a-SiO2 (4.1 Si-CH3/nm²), surface Si atom (bonded to 3 O, and to C of the adsorbate; 1.9 Å below the adsorbate-free surface's top heavy atom) beside reacted 3-hexyne (turned into C7H13 (with CH3 from the slab, on Si)), coverage 0.69 × 10¹⁴ cm⁻² / r2SCAN ΔSCF on r2SCAN+rVV10 geometries (remark: its lab check passed, but had no case like this; one small patch, and a learned potential made the glass; other products may be lower) / Si 2p3/2 BE (vs. E_vac of the adsorbate-free surface, one-point calibration to experiment): 107.20 eV / ΔE_B(Si 2p3/2) relative to the substrate line: -0.89 eV / Si 2p3/2 initial-state shift vs. the substrate line: -0.56 eV / Si 2p3/2 XPS shift due to final-state effects, measured from the substrate's own peak: -0.33 eV